Simulation summary

When GeO4Si in P-42_1m, No. 113 (uniaxial [001] strain of +1%) is calculated with LAK, the volume per atom is 8.7 Å³ per atom.
We ran GW (G0W0 from PBE) on Al2InO6Sc in Imm2, No. 44 and found that its computed smallest valence-to-conduction band gap at the same k-point is 4.085 eV.
We ran PBEsol on HfVN2 in P-6m2 and found that its lattice parameter a is 2.933 Å, its unit-cell parameter c is 5.295 Å, its theoretical density is 10.84 g/cc, its mean NN distance is 2.121 Å, its shortest Hf–X distance (X in the first shell) is 2.210 Å and its d_max from Hf to its first coordination shell is 2.210 Å.
In experiments on AsGa (F-43m), the band gap is 1.43 eV (sphalerite, at Γ). When zinc-blende AsGa is calculated with GW (G0W0 from LDA), the computed smallest valence-to-conduction band gap at the same k-point is 0.980 eV.
We ran HSE03 on Ge2O6Ti in C2, No. 5 (uniaxial [001] strain of +3%) and found that its computed smallest valence-to-conduction band gap at the same k-point is 5.727 eV.
We ran r2SCAN on N6Nb5Ta in P-6m2, No. 187 and found that its lattice parameter a is 2.951 Å, its unit-cell parameter c is 17.28 Å, its theoretical density is 9.301 g/cc and its mean NN distance is 2.228 Å.
We ran PBEsol on Al2AsSb in Cm, No. 8 (biaxial ε∥ = +0.8%, (100) plane) and found that its lattice parameter a is 21.71 Å, its unit-cell parameter b is 4.226 Å, its unit-cell parameter c is 7.311 Å, its theoretical density is 3.953 g/cc, its mean NN distance is 2.534 Å and its shortest Sb–X distance (X in the first shell) is 2.614 Å.
We ran rSCAN on CdIn4O8Zn in F-43m, No. 216 and found that its electron effective mass m* is 0.20 m₀.